DFT results

intermetallic Ir5Al6 in Immm, #71, (001) face, film 6.3 angstroms in thickness by HSE06 (remark: doubtful: it includes the strain energy of another functional's geometry) -> surface energy σ 2.00 J/m2
NbIr3 in Pm-3m by LDA -> near-Fermi-level density of states (DOS, window half-width ≈ 0.4 eV) 0.420 states/eV per atom
intermetallic Ca2CoSn8 in P4/mmm, #123, neutral vacant Sn site (site 2 of 3), calculated in a cell of 33 atoms by AM05 -> near-Fermi-level density of states (DOS, window half-width ≈ 0.4 eV) 0.520 states/eV per atom
Br6HOs in C2/m, #12 by HSE06+D3 -> theoretical band-gap energy 1.15 eV